Computed values

Task: estimate the r2SCAN meta-GGA result for B(i) in orthorhombic CW2 [No. 60].
Answer: binding energy of one added B atom -1.07 eV, volume that one added B atom takes up 6.2 Å³ and change of the cell's net moment with one B atom added 0.00 μB

Q: What does r2SCAN meta-GGA give for B(i) in monoclinic Ni7Si3 [No. 12] (remark: with the framework broken)?
A: The binding energy of one added B atom is -0.88 eV.

Task: estimate the r2SCAN meta-GGA result for B(i) in tetragonal Al5ScTi2 [No. 139].
Answer: binding energy of one added B atom -0.28 eV, volume that one added B atom takes up 9.6 Å³ and change of the cell's net moment with one B atom added 1.79 μB

Task: estimate the r2SCAN meta-GGA result for interstitial B in Ti2V2C3 [C2/m].
Answer: binding energy of one added B atom -0.02 eV, volume that one added B atom takes up 2.0 Å³ and change of the cell's net moment with one B atom added 0.00 μB